DFT results

Formula; Symmetry; Theory; Remark; Formation energy [eV atom⁻¹]; lab value
orthorhombic Sr2Pt2Cd; Immm; PET-OMat-S (machine-learned potential); -; -0.75; -
tetragonal ScMgAu2; P4/mmm; DFT-HSE06; -; -0.74; -
RbAgO2; Pmmm; N12; -; -0.55; -
tetragonal ScRh2Ni; P4/mmm; BEEF-vdW; -; -0.56; -
Ta2NbAsP2; Cc; r²SCAN+SOC; -; -0.92; -
cubic CaHfIrAl; F-43m; PET-MAD-S 1.6 (machine-learned potential); -; -0.45; -
orthorhombic NaHSe; Ama2; DFT-PBEsol; -; -0.57; NaHSe (II, R-3m): formation enthalpy = -0.402 eV/atom
tetragonal TaWV2Ge2; P4mm; OFR2; -; -0.17; -
cubic MgCuIn; F-43m; DFT-PBEsol; -; -0.06; -
hexagonal GaZn5; P-6m2; r²SCAN+SOC; -; 0.06; -
rhombohedral SrPdZn2; R3m; DFT-r2SCAN; -; -0.48; -
hexagonal LiBeP; P63/mmc; MACE-MPA-0 (machine-learned potential); -; -0.01; -
tetragonal Ca2LaNbO6; I4/m; WC; doubtful: it includes the strain energy of another functional's geometry; -2.98; -
tetragonal Ru2Ni2GeSi; P4mm; DFT-r2SCAN; -; -0.29; -
tetragonal NaAgS; P4/nmm; PBEsol+D3(BJ); -; -0.68; -
Zn2GeO4; I-42m; DFT-r2SCAN; -; -1.70; -